DFT results

SiH2I2 on clean TiN(100), coverage 0.86 per nm², intact by r2SCAN+rVV10 (remark: partly dissociated, with a bond stretched by over 18%) -> d_min(I_ads-Ti_surf) 2.85 Å, d_min(Si_ads-Ti_surf) 2.66 Å, largest I-Si bond length change, adsorbed minus free molecule 0.481 Å, largest Si-H bond length change, adsorbed minus free molecule 0.017 Å